Compound & Symmetry & Case & Theory & Remark & Result \\
\hline
Bi-IV & - & ε_[010] = -2%, uniaxial & GGA-PBEsol & - & average DOS within approximately ±0.2 eV of the Fermi level 0.553 states/eV per atom; σ (uniaxial, tension positive) -0.996 GPa \\
Co$_{2}$Cu$_{7}$Sn$_{3}$ & Imm2, no. 44 & - & LDA & - & net magnetization 0.0 μ_B/atom \\
Mn$_{6}$Fe$_{3}$Co$_{2}$Ni & Cc, no. 9 & - & MEAM (force field) & - & bulk elastic modulus 163 GPa \\
Fe3Cu4 & R3 & +3% biaxial strain in the (10-10) plane & GGA-PBEsol & - & average DOS within approximately ±0.2 eV of the Fermi level 0.842 states/eV per atom; spin polarization near the Fermi level -54.85 %; max. atomic spin moment m$_{s}$ 2.433 Bohr magnetons; average in-plane stress (tensile positive) 8.036 GPa \\
theta-TaN & - & - & revTPSS & - & average DOS within approximately ±0.2 eV of the Fermi level 0.033 states/eV per atom \\
La$_{2}$Zr$_{2}$S$_{7}$ & Fd$\bar{3}$m, no. 227 & - & SevenNet-l3i5 (machine-learned potential) & without LO-TO splitting & ω$_{max}$(Γ) 386 1/cm \\
ordered Rb$_{0.5}$Li$_{0.5}$HBrCl & C2, no. 5 & ε_[010] = +1.2%, uniaxial & HSE & - & volume per atom 27 A^3/atom \\
Ba$_{2}$Fe$_{2}$O$_{5}$ & P4/mmm, no. 123 & ↑↑ spin arrangement & HSE & - & calculated band-gap energy 0.0 eV \\